First-principles data

When the As6 La5 Y1(010) surface (C2/m) (thickness t = 6.4 Å) is calculated with r2SCAN, the avg. NN distance r$_{NN}$ is 2.988 Å, the distance between the top and bottom atomic planes of the slab is 4.219 Å and the minimum nearest-neighbour distance is 2.977 Å.
When the Al3 Co2(10$\bar{1}$1) surface (R$\bar{3}$m) (thickness t = 4.7 Å) is calculated with r2SCAN, the avg. NN distance r$_{NN}$ is 2.364 Å, the distance between the top and bottom atomic planes of the slab is 3.906 Å and the minimum nearest-neighbour distance is 2.328 Å.
We ran r2SCAN on the Fe2 Ni4 Pt1(010) surface (Cm) (thickness t = 3.9 Å) and found that its avg. NN distance r$_{NN}$ is 2.388 Å, its distance between the top and bottom atomic planes of the slab is 2.746 Å and its minimum nearest-neighbour distance is 2.308 Å.
We ran PBEsol on the Ag3 Ba2 S2 Se2(100) surface (I4/mmm) (thickness t = 7.1 Å) and found that its avg. NN distance r$_{NN}$ is 2.635 Å, its distance between the top and bottom atomic planes of the slab is 5.459 Å and its minimum nearest-neighbour distance is 2.390 Å.
We ran PBEsol on the Ga6 Sn1(101) surface (P4/nbm) (thickness t = 11.8 Å) and found that its avg. NN distance r$_{NN}$ is 2.682 Å, its distance between the top and bottom atomic planes of the slab is 10.39 Å and its minimum nearest-neighbour distance is 2.553 Å.
When the Pd2 Pt1 Te6(10$\bar{1}$0) surface (R$\bar{3}$) (thickness t = 8.1 Å) is calculated with r2SCAN, the avg. NN distance r$_{NN}$ is 2.637 Å, the distance between the top and bottom atomic planes of the slab is 6.842 Å and the minimum nearest-neighbour distance is 2.578 Å.
We ran r2SCAN on the Fe1 I1 O6 Rb1(11$\bar{2}$0) surface (P312) (thickness t = 10.1 Å) and found that its avg. NN distance r$_{NN}$ is 1.926 Å, its distance between the top and bottom atomic planes of the slab is 10.44 Å and its minimum nearest-neighbour distance is 1.602 Å.
We ran r2SCAN on the Al1 Co2 Ta2(100) surface (P4/mbm) (thickness t = 10.2 Å) and found that its avg. NN distance r$_{NN}$ is 2.491 Å, its distance between the top and bottom atomic planes of the slab is 8.750 Å and its minimum nearest-neighbour distance is 2.409 Å.
We ran r2SCAN on the (11-20) surface of BaPdInGa (R3m) (6.7 Å film) and found that its avg. NN distance r$_{NN}$ is 2.780 Å, its distance between the top and bottom atomic planes of the slab is 5.207 Å and its minimum nearest-neighbour distance is 2.528 Å.
When the ordered Cs$_{0.5}$Rb$_{0.5}$SbS$_2$(100) surface (C2) (thickness t = 7.9 Å) is calculated with HSE06, the avg. NN distance r$_{NN}$ is 2.645 Å, the distance between the top and bottom atomic planes of the slab is 5.499 Å and the minimum nearest-neighbour distance is 2.386 Å.
We ran r2SCAN on the (110) surface of TaNiAl2 (P4/mmm) (10.0 Å film) and found that its avg. NN distance r$_{NN}$ is 2.521 Å, its distance between the top and bottom atomic planes of the slab is 8.146 Å and its minimum nearest-neighbour distance is 2.387 Å.
We ran HSE06 on the (11-20) surface of MgCdHg2Te4 (R3m) (6.9 Å film) and found that its avg. NN distance r$_{NN}$ is 2.773 Å, its distance between the top and bottom atomic planes of the slab is 5.038 Å and its minimum nearest-neighbour distance is 2.730 Å.
We ran HSE06 on the (010) surface of Al2O3 (P21/c) (12.0 Å film) and found that its avg. NN distance r$_{NN}$ is 1.762 Å, its distance between the top and bottom atomic planes of the slab is 10.82 Å and its minimum nearest-neighbour distance is 1.672 Å.
We ran PBEsol on the Ni5 Pd1(10$\bar{1}$0) surface (P$\bar{6}$2m) (thickness t = 3.8 Å) and found that its avg. NN distance r$_{NN}$ is 2.335 Å, its distance between the top and bottom atomic planes of the slab is 2.305 Å and its minimum nearest-neighbour distance is 2.279 Å.
When the N2 Nb1 Sc1(11$\bar{2}$0) surface (P6$_3$/mmc) (thickness t = 7.6 Å) is calculated with r2SCAN, the avg. NN distance r$_{NN}$ is 2.095 Å, the distance between the top and bottom atomic planes of the slab is 6.145 Å and the minimum nearest-neighbour distance is 1.954 Å.
We ran r2SCAN on the Ba5 Mg1(100) surface (C2/m) (thickness t = 6.8 Å) and found that its avg. NN distance r$_{NN}$ is 3.831 Å, its distance between the top and bottom atomic planes of the slab is 4.132 Å and its minimum nearest-neighbour distance is 3.699 Å.
We ran PBEsol on the Co2 Pd1(10$\bar{1}$0) surface (P$\bar{6}$2m) (thickness t = 11.7 Å) and found that its avg. NN distance r$_{NN}$ is 2.446 Å, its distance between the top and bottom atomic planes of the slab is 10.59 Å and its minimum nearest-neighbour distance is 2.288 Å.
When the orthorhombic Cu$_2$GeSe$_3$(010) surface (thickness t = 5.8 Å) is calculated with r2SCAN, the avg. NN distance r$_{NN}$ is 2.340 Å, the distance between the top and bottom atomic planes of the slab is 4.122 Å and the minimum nearest-neighbour distance is 2.334 Å.
When a (001) surface slab of Nd1 Te1 (~10 Å thick, outermost Nd replaced by La) is calculated with PBEsol, the avg. NN distance r$_{NN}$ is 3.095 Å, the vertical height h between the lowest and highest atoms is 6.707 Å and the distance from a substituted site to the nearest host atom in the film is 3.019 Å.
When a (0001) surface slab of Co (~10 Å thick, outermost Co replaced by Rh) is calculated with PBEsol, the avg. NN distance r$_{NN}$ is 2.441 Å, the vertical height h between the lowest and highest atoms is 8.204 Å and the distance from a substituted site to the nearest host atom in the film is 2.551 Å.
We ran HSE06 on the (100) surface of ScInCrF6 (C2) (5.8 Å film) and found that its avg. NN distance r$_{NN}$ is 2.025 Å, its distance between the top and bottom atomic planes of the slab is 5.358 Å and its minimum nearest-neighbour distance is 1.977 Å.
We ran r2SCAN on the γ′-TiCo$_3$(311) surface (thickness t = 6.4 Å) (remark: doubtful) and found that its avg. NN distance r$_{NN}$ is 2.377 Å, its distance between the top and bottom atomic planes of the slab is 5.355 Å and its minimum nearest-neighbour distance is 2.280 Å.
When the F6 Na3 Sc1(001) surface (P2$_1$/c) (thickness t = 8.1 Å) is calculated with HSE06, the avg. NN distance r$_{NN}$ is 2.074 Å, the distance between the top and bottom atomic planes of the slab is 7.854 Å and the minimum nearest-neighbour distance is 1.964 Å.
We ran r2SCAN+D3(BJ) on an ultrathin sheet of C1 Nb2 Se2 (P$\bar{3}$m1) (2 layers thick) and found that its avg. NN distance r$_{NN}$ is 2.391 Å, its vertical height h between the lowest and highest atoms is 14.94 Å and its mean interlayer d-spacing is 9.043 Å.
We ran r2SCAN on the Ba3 Ga2 Si4(110) surface (C2/m) (thickness t = 7.9 Å) and found that its avg. NN distance r$_{NN}$ is 2.716 Å, its distance between the top and bottom atomic planes of the slab is 7.037 Å and its minimum nearest-neighbour distance is 2.354 Å.
We ran r2SCAN+D3(BJ) on an ultrathin sheet of Pt1 S2 Se2 Ta1 (Cm) (1 ML) and found that its avg. NN distance r$_{NN}$ is 2.441 Å, its vertical height h between the lowest and highest atoms is 3.208 Å, its a-axis lattice constant is 3.496 Å and its cell length b is 5.987 Å.
When an ultrathin sheet of I1 La1 Tl1 (P$\bar{3}$m1) (2 layers thick) is calculated with r2SCAN+D3(BJ), the avg. NN distance r$_{NN}$ is 3.155 Å, the vertical height h between the lowest and highest atoms is 19.80 Å and the mean interlayer d-spacing is 11.52 Å.
We ran r2SCAN on the (110) surface of Hf2CrRh (P4/mmm) (4.5 Å film) and found that its avg. NN distance r$_{NN}$ is 2.669 Å, its distance between the top and bottom atomic planes of the slab is 2.353 Å and its minimum nearest-neighbour distance is 2.657 Å.
We ran r2SCAN on the Al4 Pd5 Ta1(110) surface (P4/mmm) (thickness t = 4.2 Å) and found that its avg. NN distance r$_{NN}$ is 2.551 Å, its distance between the top and bottom atomic planes of the slab is 2.143 Å and its minimum nearest-neighbour distance is 2.497 Å.
When the Mg1 O6 Sc2 Sn1(10$\bar{1}$0) surface (P$\bar{3}$m1) (thickness t = 11.6 Å) is calculated with HSE06, the avg. NN distance r$_{NN}$ is 1.980 Å, the distance between the top and bottom atomic planes of the slab is 10.44 Å and the minimum nearest-neighbour distance is 1.822 Å.
We ran PBEsol on a (110) film of Ba2Pt3 (about 7 Å thick, with Ni for the outermost Pt) and found that its avg. NN distance r$_{NN}$ is 2.688 Å, its vertical height h between the lowest and highest atoms is 6.428 Å and its distance from a substituted site to the nearest host atom in the film is 2.432 Å.
When the Co1 Ir3 Ru1(100) surface (C2/m) (thickness t = 9.7 Å) is calculated with PBEsol, the avg. NN distance r$_{NN}$ is 2.537 Å, the distance between the top and bottom atomic planes of the slab is 8.729 Å and the minimum nearest-neighbour distance is 2.506 Å.